Simulation summary

Within LDA on r2SCAN+rVV10 geometries, a free-standing (100) film of 8 cation layers cut from tetragonal (P42/nmc) HfO2 (indexed on a 3.6 × 3.6 × 5.2 Å cell, with 1 H2O taken up on each face per 37 Å² cell) (remark: the same calculation in r2SCAN+rVV10 missed its lab check; it may have no barrier to the lower form; rough, as the bare film leaves this phase; only metastable) is found to have a ΔE_ads per H2O vs. the bare slab (exothermic if negative) of -1.663 eV.

a freestanding ZrO2 membrane with (011) faces and 8 cation layers, derived from the polar oIII polymorph (Pca2_1) (biaxially strained by +3%, positive and negative faces capped with OH⁻ and H⁺ respectively, 1 of each per 40 Å² cell, polar axis [001]) was studied in r2SCAN on r2SCAN+rVV10 geometries (remark: not checked against measurements; includes the effect of the field from its faces' net charge; rough, as the bare film leaves this phase), where its reaction energy relative to the bare film per pair of charges added to the surfaces, with uptake of H2O (negative if favorable) equals -0.792 eV.

Within PBEsol on r2SCAN+rVV10 geometries, a free-standing (011) film of 8 cation layers cut from polar orthorhombic (Pca21) Hf0.5Zr0.5O2 (polar axis c, Hf and Zr in alternate planes, with 3 NH3 taken up on each face per 37 Å² cell) (remark: not checked against measurements; includes the effect of the field from its faces' net charge; rough, as the bare film leaves this phase) is found to have a ΔE_ads per NH3 vs. the bare slab (exothermic if negative) of -0.679 eV.